First-principles data

When Sc3VO7 (space group C2221) is calculated with MN15, the theoretical maximum gap around the Fermi energy is 4.809 eV and the theoretical energy gap between occupied and unoccupied states is 4.809 eV.